Simulation summary

Task: estimate the r2SCAN+rVV10 result for a Cl atom (bonded to 3 Co of the surface) of the adsorbed product of the step BCl3 → BCl2* + Cl* on bare (0001)-oriented cobalt surface (coverage 1.19 per nm²) (remark: the product may have lower forms).
Answer: shortest bond length Cl-Co (to the surface) 2.32 Å, longest bond length Cl-Co (to the surface) 2.36 Å and height above the adsorbate-free surface's top heavy atom 1.9 Å